DFT results

crystal & system & theory & calculated smallest direct gap [eV] \\
\hline
InTe & 2D sheet & HSE06@PBE & 1.952 \\